Calculations on an O atom (bonded to 4 In; 2.97 Å from the defect) at an O vacancy (charge +2; the missing O was bonded to 4 In; nearest metals In at 2.2 Å, In at 2.6 Å, In at 2.7 Å, In at 2.8 Å and In at 3.6 Å) in In₂O₃ (amorphous) with LAK on r²SCAN geometries (remark: such values missed their lab check; a learned potential made the glass; includes a lasting rearrangement of the glass) yield a quadrupole coupling C_Q of ¹⁷O of -1.66 MHz.
With r2SCAN, we obtain for Ir_i in amorphous LaAlO₃ (0 charge state, average over supercells) (remark: a learned potential made the glass) a Bader charge of Ir (at the transition state of migration) of -0.14 e, a net spin moment (at the transition state of migration) of 1 μB, a distance from Ir to its nearest atom (at the transition state of migration) of 2.08 Å and a strain energy of the glass (at the transition state of migration) of 1.25 eV.
Calculations on the reaction Al(CH3CH(CH2)CH3)2I* → Al(CH3CH(CH2)CH3)I* + CH3CH(CH2)CH3* on Al/Cu-terminated θ-CuAl2(101) with r²SCAN+rVV10//rev-vdW-DF2 (remark: this method puts whole depositions too far uphill) yield a reaction energy (each species adsorbed separately) of -0.30 eV.
With rev-vdW-DF2, we obtain for the band of the symmetric N-C stretch of CH3 bonded to N (one mode per cell) at the reacting site before the step NMe2* → NMe* + CH3* (earlier: NMe2 is adsorbed alone) on bare Ru(0001) (1.0 nm² cell) a mean length of the stretching bonds of 1.469 Å.
Calculations on Si-C oxidation in Si(OH)₂F-CH₃ (carbon-doped oxide low-k cluster model) by H₂O₂ with F⁻, aqueous (+3 explicit H2O, [preassociated etchant] = 1 M, stepwise oxidation) with LC-ωPBE-D3(BJ)/SMD//B3LYP-D4 (remark: this method missed its lab check) yield a Gibbs energy barrier at 25 °C (largest rise from the reactants or any minimum reached first) of 169.1 kJ/mol and a log10 of the Eyring rate per bond in s⁻¹ (25 °C, 1 mol/L of preassociated etchant) of -16.8.
Calculations on aqueous [Mo(C2H4NO2)(H2O)4]²⁺ (octahedral, quartet, ligand bound by 1 amine N and 1 carboxyl O; ligand, in any protonation state: glycinate) with ωB97M-V/SMD//B3LYP-D4 with 12 explicit outer waters yield a total intrinsic atomic orbital charge on the outer waters of 0.56 e.
Calculations on polar orthorhombic Hf₀.₅Zr₀.₅O₂ (space group 29) with cation-site Ga at 12.5% and compensating O vacancies on 3.12% of the O sublattice (in-plane lattice fixed to the polar phase's (111) plane at 0% biaxial strain, most stable orientation of this phase, one Hf₁₄Zr₁₄Ga₄O₆₂ special quasirandom structure) with LDA (remark: not checked against measurements) yield an energy relative to the polar Pca21 film of -1.9 meV per formula unit.
Calculations on lithium- and titanium-codoped wurtzite GaN, with 12.5% and 25% of cation sites occupied, respectively (zero stress, one Ga₃₀Ti₁₂Li₆N₄₈ SQS supercell, coherent switching path through the planar layered-hexagonal structure) with r²SCAN+rVV10 (remark: not checked against measurements) yield a switching barrier of 171.0 meV per formula unit, an energy of the reversed state relative to the start, with the dopants left in place of -5.1 meV per formula unit and a spontaneous polarization (half the charge switched along c) of 122.4 μC/cm².
Calculations on atomic I adsorbed on Ir(111) precovered with 2.9 PF3 per nm² (1.03 nm² cell) with RPBE//rev-vdW-DF2 (remark: the same calculation in rev-vdW-DF2 missed its lab check on clean surfaces) yield an adsorption energy (negative if bound) of -2.25 eV and a change in adsorption energy from the clean surface (positive if weaker) of 0.12 eV.
With PBEsol (partly with r²SCAN force constants) + T-matrix and Boltzmann transport, we obtain for interstitial Zn in zinc-blende GaAs [F-43m] (charge +1, 1 unpaired electron, no free-carrier scattering, 1e20 defects/cm³) (remark: the same calculation in r2SCAN missed its lab check on dopants that give free carriers; the defect's scattering is probably a little low; leaves out scattering by the defect's spin or reorientation; from a small supercell, whose images affect the defect strongly) a mean phonon-defect scattering rate (0.5 THz) of 0.039 ns⁻¹, a mean phonon-defect scattering rate (1 THz) of 1.3 ns⁻¹, a mean phonon-defect scattering rate (1.5 THz) of 46 ns⁻¹, a mean phonon-defect scattering rate (2 THz) of 52 ns⁻¹, a mean phonon-defect scattering rate (3 THz) of 40 ns⁻¹ and a mean phonon-defect scattering rate (4 THz) of 31 ns⁻¹.
With r2SCAN, we obtain for an O atom (bonded to 1 Ga and 2 Zn; 2.58 Å from the defect) at an O vacancy holding one H (charge -1; as H on metal; the missing O was bonded to 1 In and 3 Zn; nearest metals Zn at 1.7 Å, In at 1.8 Å, Zn at 2.2 Å, Zn at 2.5 Å and Zn at 3.5 Å) in amorphous In-Ga-Zn oxide (In:Ga:Zn = 1:1:2) (remark: such values missed their lab check; a learned potential made the glass; it may ionize in a larger cell; metals trap two of the electrons, and in HSE06 such forms are almost never as stable as charge +1) a quadrupole coupling C_Q of ¹⁷O of 4.83 MHz and a field-gradient asymmetry η of 0.67.
With HSE06 on r²SCAN geometries, we obtain for heavily doped GaP (F-43m) with 3.12% substitution of Ga by Cd ([Cd] = 7.7×10²⁰ cm⁻³) (periodic charge-neutral doping, pristine r2SCAN lattice constants, SOC not included) (remark: not checked against measurements) a shift of the valence band edge on doping (aligned at the host's cores) of 0.146 eV, a spectral weight kept by the valence band edge of 92 %, a share of the valence band edge on Cd of 3.2 %, a shift of the conduction band edge on doping (aligned at the host's cores) of 0.061 eV, a spectral weight kept by the conduction band edge of 98 % and a share of the conduction band edge on Cd of 0.9 %.
With transition-state theory with Eckart tunneling on ωB97M-V//ωB97X-D3(BJ), we obtain for the gas-phase proton-transfer reaction RhF₆ + CH₃OH → Rh(CH₃O)F₅ + HF (remark: this method missed its lab check on rates; in ωB97M-V at 300 °C it's limited by collisions, so only an upper bound; a structure keeps a stray imaginary mode; needs a change of spin, so may be far slower; overstated, as the saddle lies below the reactants) a log10 of the reaction probability per collision (100 °C, quartet path, high-pressure limit) of 0.0, a log10 of the reaction probability per collision (200 °C, quartet path, high-pressure limit) of 0.0, a log10 of the reaction probability per collision (300 °C, quartet path, high-pressure limit) of 0.0 and a log10 of the reaction probability per collision (400 °C, quartet path, high-pressure limit) of 0.0.
Calculations on C on Al's site next to a vacancy of Al in alpha-Al2O3 [R-3c] (in its lowest form at each charge) with r2SCAN (remark: not checked against measurements) yield a lowest principal value of the elastic dipole (positive if it expands the crystal) (charge -2, Fermi level at the valence band top) of 7.7 eV, a middle principal value of the elastic dipole (positive if it expands the crystal) (charge -2, Fermi level at the valence band top) of 10.3 eV and a highest principal value of the elastic dipole (positive if it expands the crystal) (charge -2, Fermi level at the valence band top) of 10.3 eV.
With LAK on r²SCAN geometries, we obtain for an O atom (bonded to 2 In, 1 Ga and 1 Zn; 3.35 Å from the defect) at an O vacancy holding one H (charge -1; as H on metal; the missing O was bonded to 2 In, 1 Ga and 1 Zn; nearest metals Ga at 1.9 Å, Zn at 2.1 Å, In at 2.2 Å, In at 2.4 Å and In at 3.6 Å) in amorphous phase of In-Ga-Zn-O with 3:2:1 cation stoichiometry (remark: such values missed their lab check; a learned potential made the glass; it may ionize in a larger cell; metals trap two of the electrons, and in HSE06 such forms are almost never as stable as charge +1) a quadrupole coupling C_Q of ¹⁷O of 1.41 MHz.
With HSE06, we obtain for Ga on Si's site near the interface of Si3N4 on the polar faces of Al0.25Ga0.75N (5.0 Å into the amorphous Si3N4 from interface 2, the N face, (000-1), of Al0.25Ga0.75N against Si3N4, at a site bonded to 4 N) (remark: one site in one model; this method missed its lab check) a transition level above valence band of Al0.25Ga0.75N (0/-1) of 2.33 eV, a transition level below conduction band of Al0.25Ga0.75N (0/-1) of 1.39 eV, a transition level above valence band of amorphous Si3N4 (0/-1) of 1.64 eV and a transition level below conduction band of amorphous Si3N4 (0/-1) of 2.80 eV.
With PBEsol on HSE06 geometries, we obtain for W on In's site next to Zn on Ga's site in InGaZnO4 [P2/m] (Ga and Zn ordered in rows, charge 0, spin 1, on the In site with 6 O at a mean 2.19 Å, about Cs symmetry, nucleus: O with 1 Zn at 2.02 Å, 1 W at 2.03 Å and 2 In at 2.21 to 2.23 Å, 2.03 Å from the atom with the most spin, mean of 2 alike) (remark: sensitive to the k-mesh) an isotropic ¹⁷O hyperfine coupling a of -7.21 MHz, an axial ¹⁷O hyperfine coupling b (A∥ = a + 2b) of -2.09 MHz, a quadrupole coupling eQVzz/h of ¹⁷O of 0.67 MHz and a net spin on the atom (in its Voronoi cell) of 0.048 electrons.
With r²SCAN+rVV10, we obtain for magnesium and tantalum co-doped tetragonal-phase HfO₂ (P42/nmc), at 3.12% and 6.25% of cation sites, respectively (stress-free, Hf₂₉Ta₂MgO₆₄ SQS supercell, one configuration) (remark: the tetragonal cell is distorted, and is tetragonal only on average; the cell is held, and may deform if free) a mean Born effective charge of Ta of 6.16 e, a mean Born effective charge of Hf of 5.26 e, a mean Born effective charge of Mg of 2.29 e and a mean Born effective charge of O of -2.61 e.
Calculations on Fᵢ migration in tetragonal Ti₂CN [I4₁/amd] (host N pushed off its site and replaced by F in the relaxed initial state) with r²SCAN+rVV10 on rescaled r²SCAN geometries (remark: not checked against measurements; the lowest interstitial has a host atom off its site, which may take a high barrier to reach; in the undisturbed crystal it would dissolve less, bind to vacancies much more strongly and perhaps move faster; reaching this path from the most stable site may cost more) yield a migration barrier for diffusion in three dimensions (without zero-point energy) of 2.10 eV and a migration barrier for diffusion in three dimensions (with zero-point energy from r2SCAN) of 2.10 eV.
Calculations on the band of the Si-O stretch of OH bonded to Hf and Si (2 modes per cell) at the reacting site after the step O-H* + HfCl4 → O-HfCl3* + HCl on Si(111), with one OH on each top Si atom (1.2 nm² cell) with r²SCAN+rVV10 (remark: not checked against measurements; an idealized termination; the product may have lower forms) yield an infrared intensity (per cell, field normal to the surface) of 26 km/mol.
Calculations on the (100) surface of SiC [F-43m] (19.6 Å slab, cut between atomic planes 1.09 Å apart, with Si outermost on one side and C on the other, reconstructed in a cell of 4.35 × 4.35 Å, on the side cut with Si outermost, for the C atom 1.09 Å below the outermost atom) with r2SCAN (remark: may depend on the slab's thickness) yield a Bader charge of -2.72 e and a shortest C-Si distance of 1.881 Å.
Calculations on HCOOH adsorption on isolated single-layer h-BN without a substrate (not dissociated, surface concentration 0.74E14 cm-2) with ωB97M-V//r²SCAN+rVV10 (remark: not checked against measurements) yield an adsorption energy (negative if bound) of -0.28 eV.
Calculations on Rh on Ga's site in beta-Ga2O3 [C2/m] (charge +1, spin 1/2, on the Ga site with 6 O at a mean 2.00 Å, about Cs symmetry, nucleus: O with 2 Ga at 1.86 to 1.98 Å and 1 Rh at 1.97 Å, 1.97 Å from the atom with the most spin, mean of 2 alike) with DD-PBE0 on HSE06 geometries yield an isotropic ¹⁷O hyperfine coupling a of -5.96 MHz, an axial ¹⁷O hyperfine coupling b (A∥ = a + 2b) of -8.09 MHz, a quadrupole coupling eQVzz/h of ¹⁷O of 6.06 MHz and a net spin on the atom (in its Voronoi cell) of 0.036 electrons.
With HSE06-D3(BJ)//r²SCAN+rVV10, we obtain for the etch step (*O)SiF3 + HCl(g) + NH3(g) → *OH + NH3(g) + SiClF3(g) (HCl breaking the last Si-O back bond, with NH3 as the proton's relay; once the site has reacted with 2 HF) on amorphous SiO₂ slab terminated with OH at an areal density of 4.1 nm⁻² (initial coordination shell of the reacting Si: 3 F at 1.56, 1.57 and 1.57 Å plus 1 O at 1.60 Å, scissile bond 1.60 Å, supercell area 1.45 nm²) (remark: not checked against measurements; one patch of a glass that a learned potential made; one site of one small amorphous model; the product is barely a minimum; the surface is metastable, as it has a lower form) a reaction energy (from the separated reactants to the adsorbed products, before desorption) of -0.42 eV and a desorption energy of both gaseous products of 0.74 eV.